Within LAK on r2SCAN geometries, a metal with a share of the trapped electrons at an O vacancy holding one H (charge -1; with two electrons trapped on metals) in indium gallium oxide (amorphous, 1 In per 1 Ga) (remark: such values missed their lab check, which had only other elements; a learned potential made the glass; some sites may ionize in a larger cell; some sites aren't minima in HSE06; some sites include a lasting rearrangement of the glass; most sites are probably less stable than at charge +1) is found to have a mean magnitude of the ¹¹⁵In quadrupolar coupling constant C_Q over 36 sites where that atom is In of 295 MHz, a smallest absolute ¹¹⁵In quadrupole coupling constant C_Q among 36 sites where the atom is In of 133 MHz, a largest absolute ¹¹⁵In quadrupole coupling constant C_Q among 36 sites where the atom is In of 508 MHz, a 1σ width of the distribution of indium-115 quadrupolar coupling (C_Q) magnitudes over 36 In sites of 88 MHz, an average absolute ¹¹⁵In quadrupole coupling constant C_Q for the 3 sites where In is bonded to 2 O of 420 MHz and an average absolute ¹¹⁵In quadrupole coupling constant C_Q for the 9 sites where In is bonded to 3 O of 292 MHz.

Within HSE06 on r2SCAN geometries, the metal atom (of those within 4 Å) whose 1s level changes most at an O vacancy (charge +2) in amorphous In-Zn oxide (In:Zn = 2:1) (remark: such values missed their lab check, which had only other elements; a learned potential made the glass; some sites aren't minima in HSE06; some sites include a lasting rearrangement of the glass) is found to have an average absolute ¹¹⁵In quadrupole coupling constant C_Q for the 3 sites where In is bonded to 6 O of 211 MHz.

Within LAK on r2SCAN geometries, a metal with a share of the trapped electrons at an O vacancy (charge 0) in amorphous In-Ga-Zn oxide (In:Ga:Zn = 3:1:1) (remark: such values missed their lab check, which had only other elements; a learned potential made the glass; some sites may ionize in a larger cell; some sites aren't minima in HSE06; some sites include a lasting rearrangement of the glass) is found to have a mean magnitude of the ¹¹⁵In quadrupolar coupling constant C_Q over 39 sites where that atom is In of 232 MHz, a smallest absolute ¹¹⁵In quadrupole coupling constant C_Q among 39 sites where the atom is In of 95 MHz, a largest absolute ¹¹⁵In quadrupole coupling constant C_Q among 39 sites where the atom is In of 525 MHz, a 1σ width of the distribution of indium-115 quadrupolar coupling (C_Q) magnitudes over 39 In sites of 97 MHz, an average absolute ¹¹⁵In quadrupole coupling constant C_Q for the 6 sites where In is bonded to 3 O of 313 MHz and an average absolute ¹¹⁵In quadrupole coupling constant C_Q for the 24 sites where In is bonded to 4 O of 229 MHz.

Within LAK on r2SCAN geometries, a metal with a share of the trapped electrons at an O vacancy (charge 0) in indium zinc oxide (amorphous, 1 In per 2 Zn) (remark: such values missed their lab check, which had only other elements; a learned potential made the glass; some sites may ionize in a larger cell; some sites aren't minima in HSE06; some sites include a lasting rearrangement of the glass) is found to have a mean magnitude of the ¹¹⁵In quadrupolar coupling constant C_Q over 21 sites where that atom is In of 242 MHz, a smallest absolute ¹¹⁵In quadrupole coupling constant C_Q among 21 sites where the atom is In of 61 MHz, a largest absolute ¹¹⁵In quadrupole coupling constant C_Q among 21 sites where the atom is In of 469 MHz, a 1σ width of the distribution of indium-115 quadrupolar coupling (C_Q) magnitudes over 21 In sites of 103 MHz, an average absolute ¹¹⁵In quadrupole coupling constant C_Q for the 6 sites where In is bonded to 3 O of 309 MHz and an average absolute ¹¹⁵In quadrupole coupling constant C_Q for the 10 sites where In is bonded to 4 O of 246 MHz.

Within LAK on r2SCAN geometries, the nearest metal to an H on metal at an O vacancy holding two H (charge 0) in amorphous InGaZnO4 quenched at 3 K/ps (remark: such values missed their lab check, which had only other elements; a learned potential made the glass; some sites include a lasting rearrangement of the glass) is found to have a mean magnitude of the ¹¹⁵In quadrupolar coupling constant C_Q over 7 sites where that atom is In of 306 MHz, a smallest absolute ¹¹⁵In quadrupole coupling constant C_Q among 7 sites where the atom is In of 154 MHz, a largest absolute ¹¹⁵In quadrupole coupling constant C_Q among 7 sites where the atom is In of 397 MHz and a 1σ width of the distribution of indium-115 quadrupolar coupling (C_Q) magnitudes over 7 In sites of 90 MHz.

Within r2SCAN meta-GGA, a metal with a share of the trapped electrons at an O vacancy holding one H (charge -1; with two electrons trapped on metals) in amorphous In-Ga-Zn oxide (In:Ga:Zn = 10:1:1) (remark: such values missed their lab check, which had only other elements; a learned potential made the glass; most sites may ionize in a larger cell; some sites aren't minima in HSE06; some sites include a lasting rearrangement of the glass; most sites are probably less stable than at charge +1) is found to have a mean magnitude of the ¹¹⁵In quadrupolar coupling constant C_Q over 33 sites where that atom is In of 234 MHz, a smallest absolute ¹¹⁵In quadrupole coupling constant C_Q among 33 sites where the atom is In of 95 MHz, a largest absolute ¹¹⁵In quadrupole coupling constant C_Q among 33 sites where the atom is In of 481 MHz, a 1σ width of the distribution of indium-115 quadrupolar coupling (C_Q) magnitudes over 33 In sites of 86 MHz, an average absolute ¹¹⁵In quadrupole coupling constant C_Q for the 6 sites where In is bonded to 3 O of 226 MHz and a magnitude of the ¹¹⁵In quadrupole coupling constant C_Q (e²qQ/h), mean of 4 sites bonded to 3 O and 1 H of 187 MHz.

Within LAK on r2SCAN geometries, a metal with a share of the trapped electrons at an O vacancy (charge 0) in amorphous In-Ga-Zn oxide (In:Ga:Zn = 2:1:2) (remark: such values missed their lab check, which had only other elements; a learned potential made the glass; some sites may ionize in a larger cell) is found to have a mean magnitude of the ¹¹⁵In quadrupolar coupling constant C_Q over 20 sites where that atom is In of 206 MHz, a smallest absolute ¹¹⁵In quadrupole coupling constant C_Q among 20 sites where the atom is In of 61 MHz, a largest absolute ¹¹⁵In quadrupole coupling constant C_Q among 20 sites where the atom is In of 374 MHz, a 1σ width of the distribution of indium-115 quadrupolar coupling (C_Q) magnitudes over 20 In sites of 91 MHz, an average absolute ¹¹⁵In quadrupole coupling constant C_Q for the 3 sites where In is bonded to 3 O of 316 MHz and an average absolute ¹¹⁵In quadrupole coupling constant C_Q for the 12 sites where In is bonded to 4 O of 201 MHz.

A metal with a share of the trapped electrons at interstitial H (charge -1; with two electrons trapped on metals) in amorphous multicomponent oxide with In, Ga and Zn cations in a mole ratio of 2:3:1 was studied in r2SCAN meta-GGA (remark: such values missed their lab check, which had only other elements; a learned potential made the glass; some sites may ionize in a larger cell; some sites aren't minima in HSE06; some sites include a lasting rearrangement of the glass; most sites are probably less stable than at charge +1), where its average absolute ¹¹⁵In quadrupole coupling constant C_Q for the 4 sites where In is bonded to 5 O equals 246 MHz.